Compound & Theory & Remark & Result & measured \\
\hline
fcc Pb(110)/zinc-blende AlSb(110) stack & r2SCAN+rVV10 & this method failed a lab check: work of separation & work of separation 0.616 J/m² & - \\
cubic Si(100)/tetragonal HfO$_{2}$(001) stack & r2SCAN+rVV10 & - & work of separation 1.36 J/m²; shortest distance across 1.71 Å; interface dipole 0.497 eV & - \\
Re(0001)/ζ-Fe2N-structured Mo$_{2}$C(101) & r2SCAN+rVV10 & - & work of separation 4.52 J/m²; work of adhesion (at most twice the metal's surface energy) 4.52 J/m²; contact angle 65.8 degrees; spacing 1.94 Å & - \\
Pnma Co2Si(001) on Pnna BiTaO4(010) & r2SCAN+rVV10 & this method failed a lab check: work of separation & work of separation 1.09 J/m² & - \\
Re(0001)/tungsten carbide-structured MoC(10$\bar{1}$0) & r2SCAN+rVV10 & - & work of separation 5.63 J/m²; work of adhesion (at most twice the metal's surface energy) 5.63 J/m²; contact angle 40.9 degrees; spacing 1.55 Å & - \\
antifluorite Li$_{2}$O(111)/hexagonal WS$_{2}$(0001) stack & r2SCAN+rVV10 & - & work of separation 0.409 J/m²; shortest distance across 2.60 Å; interface dipole -0.505 eV & - \\
Fm-3m NaF(100) on R-3m RbHoSe2(10-14) & r2SCAN+rVV10 & - & work of separation 0.425 J/m²; shortest distance across 2.32 Å; interface dipole -1.54 eV & - \\
fcc Ag(100)/C49 ZrSi$_{2}$(010) stack & r2SCAN+rVV10 & - & work of separation 2.26 J/m²; shortest distance across 2.50 Å; contact potential 0.0876 eV & - \\
rhombohedral Al$_{2}$O$_{3}$(0001)/hexagonal MoS$_{2}$(0001) stack & r2SCAN+rVV10 & - & work of separation 0.436 J/m²; shortest distance across 2.77 Å; interface dipole 0.626 eV & - \\
bcc W(110)/cubic ZrRu(110) stack & r2SCAN+rVV10 & - & work of separation 5.80 J/m²; shortest distance across 2.74 Å; contact potential 0.498 eV & - \\
Pd(111)/Al$_{2}$O$_{3}$(01$\bar{1}$2) (corundum type) & r2SCAN+rVV10 & this method failed a lab check: a work of adhesion's change between two substrates & work of separation 1.38 J/m²; work of adhesion (at most twice the metal's surface energy) 1.38 J/m²; contact angle 106 degrees & Pd on Al2O3 (α): work of adhesion 1.52 J/m² ((0001) face, liquid metal, in vacuum, sessile drop contact angle) \\
cubic CaS(100)/tetragonal ThOS(001) stack & r2SCAN+rVV10 & - & work of separation 1.01 J/m²; shortest distance across 2.70 Å; interface dipole -1.29 eV & - \\